Computed values

According to rev-vdW-DF2//r2SCAN+rVV10, the reaction AlCH3(g) + H* → AlH(CH3)* (insertion in a surface bond) at a surface Al atom on AlN(0001):H (75% H coverage of the top-layer atoms, lateral cell area 1.00 nm²) (remark: not checked against measurements) has an adsorption energy before reaction (negative if bound) of -2.95 eV and a reaction energy (from the separated reactants to the product) of -2.60 eV.

At the B3LYP-D4/C-PCM level, the third intermediate in the aqueous cleavage of the Si-N bond of Si(OSiH3)(NH2)2-NHSiH3 (a cluster model of silicon oxynitride) by HF with H3PO4 (3 further explicit waters, etchant at 1 mol/L, its parts already together, associative path; at this point: adduct) shows a Si-N distance (bond to the leaving group) of 1.770 Å, a Si-F distance (new bond) of 1.741 Å and an angle between the new bond and the bond to the leaving group of 176 degrees.

According to BEEF-vdW on rev-vdW-DF2 geometries, an ordered monolayer of the aminosilane C15H35NOSi (O-H* + R-SiMe2(NMe2) → O-SiMe2R* + HNMe2, R = 11-hydroxyundecyl) on β-Si₃N₄(0001) surface bearing 6.0 OH and 6.0 NH per square nanometer (coverage 2 molecules nm⁻², 1 per surface cell) (remark: this kind of calculation missed its lab check; such changes were mostly too negative) has a change in work function on coating (the step in the vacuum level, with no band bending) of -1.56 eV.

At the binary-encounter-Bethe (BEB) theory on G0W0 levels//ωB97X-D3(BJ) level, gaseous BCl3 (name: boron trichloride) (remark: not checked against measurements) shows a total electron-impact ionization cross section at 100 eV of 11.0 Å², a total electron-impact ionization cross section at 200 eV of 8.48 Å², a total electron-impact ionization cross section at 500 eV of 4.85 Å² and a total electron-impact ionization cross section at 1000 eV of 2.91 Å².

At the HSE06 on r2SCAN geometries level, substitutional W on the Si site at the C core of the vacancy Frank partial in SiC [P6₃mc] (4H polytype, b = 1/4[0001], u = ⟨11-20⟩, stacking-fault plane (0001), lowest-energy core model found, linear defect density 1 per 12.3 Å) (remark: the same calculation in r2SCAN missed its lab check in Si) shows a binding energy to the dislocation (positive if they attract, Fermi level 0.74 eV above the valence band) of 1.85 eV and a binding energy to the dislocation (positive if they attract, Fermi level 2.27 eV above the valence band) of 2.46 eV.

At the r2SCAN level, an O atom (bonded to 3 In and 1 Ga; 3.24 Å from the defect) at interstitial H (charge -1; as a hydroxyl; nearest metals In at 2.5 Å, In at 2.6 Å, In at 2.8 Å, In at 3.0 Å and In at 3.3 Å) in amorphous In-Ga-O with In:Ga = 3:1 (remark: such values missed their lab check; a learned potential made the glass; it may ionize in a larger cell; metals trap two of the electrons, and in HSE06 such forms are almost never as stable as charge +1) shows a quadrupole coupling C_Q of ¹⁷O of -1.58 MHz and a field-gradient asymmetry η of 0.64.

According to rev-vdW-DF2 on r2SCAN+rVV10 geometries, the reaction Si-C + CH3OH → Si-OCH3 + H-C of one molecule with one Si-C bond in Si₃₂C₁₆O₄₈H₃₂ model of organosilicate glass (SiCOH) in which one bridge in four is CH₂ (a single 1.86 Å bond, picked for its low TS energy, between the attacked Si (bound to 3 O, 1 C) and the leaving C (bound to 2 H, 2 Si, angles to the bond 110°, 110°, 112°)) (remark: the same calculation in r2SCAN+rVV10 missed its lab check on reaction energies; the glass is a bond-switching model) has a reaction energy (from the free gas and the empty glass, negative if favourable) of -0.71 eV.

At the r2SCAN on PBEsol geometries level, Al randomly substituted for Si in TiSi₂ [Fddd] (concentration 4% on the silicon sublattice, 2.9 per 100 sites overall) shows a density of states at the Fermi level of 0.38 states/(eV atom).

According to r2SCAN+rVV10, a Pca2_1 Hf₀.₅Zr₀.₅O₂ (101) slab in vacuum (8 cation layers) (polar axis c, Hf and Zr in alternating planes, +1.5% biaxial strain, 1 × (OH⁻ on the positive face and H⁺ on the negative face) per 38 Å² cell) (remark: not checked against measurements) has a mean bond length in cation layer 7 (counted from the polarization's positive face) of 2.145 Å and a mean bond length in cation layer 8 (counted from the polarization's positive face) of 2.072 Å.

At the PBEsol ΔSCF on r2SCAN+rVV10 geometries level, a surface Hf atom (bonded to 6 O, and to O of the adsorbate; 1.3 Å below the adsorbate-free surface's top heavy atom) beside intact adsorbed H2O2 on bare monoclinic HfO2(-111) (coverage 0.76 per nm²) (remark: its lab check passed, but had no case like this; its calibration, in a metal, may not carry over; at best metastable, as a reacted form is lower; less sure for a transition metal in a compound) shows a core-level Hf 4f7/2 binding energy (from the vacuum level of the adsorbate-free surface, calibrated to one measured line) of 21.24 eV.

At the BEEF-vdW + harmonic transition-state theory on rescaled rev-vdW-DF2 geometries and vibrations level, S out-diffusion at Si-terminated ZrSi₂(021) (axes c < a < b, 1.6 S atoms/nm², from the most stable site within 2.58 Å below the surface to the most stable surface site) (remark: not checked against measurements; metastable, as a structure with a displaced host atom lies over 1 eV lower) shows a log10 of the rate constant in s⁻¹ (200 °C) of 10.3, a log10 of the rate constant in s⁻¹ (300 °C) of 10.7 and a log10 of the rate constant in s⁻¹ (400 °C) of 11.1.

At the LDA level, Y-substituted polar orthorhombic HfO₂ with Y on 12.5% of cation sites and 3.12% of the O sites vacant to compensate it ((001)-oriented film at -2% epitaxial strain, biaxial, one Hf₂₈Y₄O₆₂ special quasirandom structure, uniform switching through the Pbcm phase, oxygen ions passing through the cation planes) (remark: not checked against measurements) shows a switching barrier of 192.5 meV per formula unit, an energy of the reversed state relative to the start, with the dopants left in place of 21.0 meV per formula unit and a spontaneous polarization (half the charge switched along c) of 73.9 μC/cm².

According to PBEsol, the band of the antisymmetric Si-O stretch of O bonded to two Si (one mode per cell) at the reacting site before the step O-SiMe3* + WF6 → O-WF5* + SiMe3F (earlier: SiMe3(NMe2) binds at O-H and loses NMe2 as HNMe2) on (101)-oriented alpha-cristobalite SiO₂ with 4.9 Q3 Si-OH surface sites per nm² (in-plane cell area of 1.6 nm²) (remark: not checked against measurements; rough, from few k-points) has an infrared intensity (per cell, summed over both in-plane directions) of 17 km/mol.

According to rev-vdW-DF2, gaseous Mn(C13H23)2 (C13H23 has SMILES C=C(C=C([CH2-])C(C)(C)C)C(C)(C)C) (from the crystal structure (C2/c, Z = 4, primitive cell)) has a dipole moment of 0.76 D and a mean Mn-C bond length of 2.248 Å.

At the rev-vdW-DF2 level, an ordered monolayer of the thiol C6H6S (R-SH → RS* + ½ H2, R = phenyl) on unpassivated θ-TaN(0001), Ta-terminated (coverage 4.48 molecules nm⁻², 2 per surface cell) (remark: a ring has leant over, and binds through its carbons) shows a mean number of bonds to the surface of 9 per molecule, a mean bond length from the molecule's C to the surface's Ta of 2.50 Å and a mean bond length from the molecule's S to the surface's Ta of 2.48 Å.

According to r2SCAN with half a core hole, an O atom (neighbours Ga at 1.83 Å (which has 4 O), Ga at 1.99 Å (5 O), In at 2.18 Å (6 O)) in amorphous In-Ga-Zn oxide (In:Ga:Zn = 2:3:1) (defect-free, quenched sample 7, 1 eV broadening, energy scale calibrated to ZnO's measured peak) (remark: such values missed their lab check; a learned potential made the glass) has an onset of the O K-edge absorption (where the cross-section reaches 0.25 Mb) of 531.99 eV, a centroid of the O K-edge absorption (over 528 to 548 eV) of 539.04 eV, a peak energy of the O K-edge absorption (1st of 3 peaks) of 534.6 eV, a peak energy of the O K-edge absorption (2nd of 3 peaks) of 540.1 eV and a peak energy of the O K-edge absorption (3rd of 3 peaks) of 546.0 eV.